First-principles data

compound; symmetry; theory; states at the Fermi level [per eV per atom]
Mg2Ag5Al; Pbam; r2SCAN; 0.25
ZrTaNb2Co2; Fmm2; r2SCAN; 0.94
Ni19Ge12; C2; r2SCAN; 0.57
V4Pt5Au; P4/mmm; r2SCAN; 0.62
YMgRh; P-62m; r2SCAN; 0.52
Ni8GaB2; C2/m; r2SCAN; 0.59
Au5In3; Cmmm; r2SCAN; 0.35
Mg2Pd5Au; I4/mmm; r2SCAN; 0.81